Calculated properties

* film of Ge (110) (Fd-3m) on SiC2N4 (110) (Pn-3m): r2SCAN+rVV10 work of separation per unit area 0.738 J m⁻², minimum interfacial distance 1.93 angstrom, dipole-induced potential shift at the interface -0.0484 eV